Calculated properties

* HfMnIrRh (F-43m), (110) surface, 6.6 Å film: r²SCAN workfunction 4.50 eV
* 1T-vanadium(IV) selenide, point defect S_Se, 1 of 18 replaced: HSEsol (remark: doubtful: the cells may differ in a second way, such as a distortion that only some of them made, so their differences needn't come from the stated change) M_tot per cell 10.31 Bohr magnetons, maximum local spin moment 1.489 Bohr magnetons
* ZrPtSe2Te2 (P3m1, trigonal), neutral point defect Va_Te (site 4 of 4), supercell size: 36 atoms: rev-vdW-DF2 (remark: doubtful) electronic density of states near the Fermi level (within about 0.4 eV) 0.322 states/eV per atom
* Zr2Ti2GeSi (P4mm, tetragonal), neutral point defect Ar_i, supercell size: 24 atoms: PBEsol electronic density of states near the Fermi level (within about 0.4 eV) 0.697 states/eV per atom